First-principles data

MACE-MPA-0 (machine-learned potential) predicts that tetragonal TiSiO4 in #119 has a polycrystalline Poisson's ratio ν (Hill average) of 0.383, a polycrystalline longitudinal sound velocity of 8.711 km/s, a transverse sound velocity v_t of the polycrystalline aggregate of 3.796 km/s and a Θ_D (elastic) of 463.5 K.
GGA-PBEsol gives B3 BeS a polycrystalline Poisson's ratio ν (Hill average) of 0.223, a polycrystalline longitudinal sound velocity of 8.776 km/s, a transverse sound velocity v_t of the polycrystalline aggregate of 5.242 km/s and a Θ_D (elastic) of 713.9 K.
GFN1-xTB (tight binding) predicts that cubic Nb7Au in #229 has a polycrystalline Poisson's ratio ν (Hill average) of 0.323, a polycrystalline longitudinal sound velocity of 4.361 km/s, a transverse sound velocity v_t of the polycrystalline aggregate of 2.229 km/s and a Θ_D (elastic) of 284.9 K.
GGA-PBEsol gives pyrite-type RhSe2 in Pa-3 a polycrystalline Poisson's ratio ν (Hill average) of 0.308, a polycrystalline longitudinal sound velocity of 5.185 km/s, a transverse sound velocity v_t of the polycrystalline aggregate of 2.729 km/s and a Θ_D (elastic) of 347.2 K.